Computed values

Calculations on δ′-Ti$_{2}$N (evaluated at temperature T = 300 K) with r2SCAN meta-GGA yield a cubic-to-harmonic force ratio in percent at classical thermal displacements of 12, a percent of heat-carrying phonon scattering due to four-phonon processes of 2 and a Wigner coherence term as a percentage of total κ$_{L}$ of 1.

With r2SCAN meta-GGA, we obtain for EuPS$_{3}$ (space group P2$_{1}$/c, no. 14) (evaluated at temperature T = 600 K) a cubic-to-harmonic force ratio in percent at classical thermal displacements of 24, a percent of heat-carrying phonon scattering due to four-phonon processes of 12 and a Wigner coherence term as a percentage of total κ$_{L}$ of 18.